DFT results

| Crystal | Symmetry | Case | Method | Remark | Result |
|---|---|---|---|---|---|
| Sc2InAl2N5 | R-3m, rhombohedral | ε_biax = -3.6% in the (0001) plane, all other strains zero | PBEsol | - | elastic strain energy 51.80 meV per atom; ⟨σ∥⟩ (tension positive) -23.86 GPa |
| In2GaP3 | I-4m2, tetragonal | (001) plane strained biaxially by -1.5% | r2SCAN | - | elastic strain energy 3.789 meV per atom; ⟨σ∥⟩ (tension positive) -1.703 GPa |
| Na2PbCdCl6 | R3, rhombohedral | uniaxial [1-100] strain of +1% | SevenNet-l3i5 (machine-learned potential) | - | elastic strain energy 0.177 meV per atom; uniaxial stress (tension positive) 0.204 GPa |
| InGa2P3 | I-4m2, tetragonal | (001) plane strained biaxially by +1.2% | PBEsol | - | elastic strain energy 2.156 meV per atom; ⟨σ∥⟩ (tension positive) 1.372 GPa |
| LaAlTe2 | Pm, monoclinic | uniaxial [001] strain of -2.4% | LDA | - | elastic strain energy 5.534 meV per atom; uniaxial stress (tension positive) -2.687 GPa |
| Al | Fm-3m | +2.25% shear strain between [001] and [110] | SevenNet-0 (machine-learned potential) | - | elastic strain energy 0.625 meV per atom; shear stress 0.538 GPa |
| moganite (silicon(IV) oxide) | - | (100) plane strained biaxially by +1.5% | BKS (force field) | doubtful | elastic strain energy 2.357 meV per atom; ⟨σ∥⟩ (tension positive) 2.054 GPa |
| L12 PtNi3 | Pm-3m | -2% biaxial strain in the (110) plane | LDA | doubtful | elastic strain energy 12.79 meV per atom; ⟨σ∥⟩ (tension positive) -9.172 GPa |
| KAgO2 | C2/c, monoclinic | (001) plane strained biaxially by +1% | PBEsol | - | elastic strain energy 0.556 meV per atom; ⟨σ∥⟩ (tension positive) 0.442 GPa |
| CsAcF4 | P4/mmm | +3% uniaxial strain along [001] | PBEsol+SOC | - | elastic strain energy 3.705 meV per atom; uniaxial stress (tension positive) 1.924 GPa |
| beta-divanadium pentoxide | P2_1/m, monoclinic | (001) plane strained biaxially by +1.2% | LDA | - | elastic strain energy 2.881 meV per atom; ⟨σ∥⟩ (tension positive) 3.515 GPa |
| K2Te (dipotassium telluride) | Fm-3m, cubic | uniaxial [001] strain of +1.5% | PET-MAD-S 1.6 (machine-learned potential) | - | elastic strain energy 0.616 meV per atom; uniaxial stress (tension positive) 0.300 GPa |
| TaPt2 | Cmcm, orthorhombic | uniaxial strain ∥ [100]: +1.5%, transverse dimensions constant | MACE-MPA-0 (machine-learned potential) | - | elastic strain energy 4.862 meV per atom; uniaxial stress (tension positive) 6.274 GPa |
| WPt5 | P-62m, hexagonal | uniaxial [1-100] strain of +3% | EAM (force field) | - | elastic strain energy 5.310 meV per atom; uniaxial stress (tension positive) 3.193 GPa |
| Cd4Hg2STe5 | P3m1 | +2% biaxial strain in the (0001) plane, other dimensions held | PET-OMAD-S (machine-learned potential) | - | elastic strain energy 7.421 meV per atom; ⟨σ∥⟩ (tension positive) 1.743 GPa |
| NiAuPb2 | P-3m1, trigonal | (10-10) plane strained biaxially by -3.6% | r2SCAN | doubtful | elastic strain energy 22.00 meV per atom |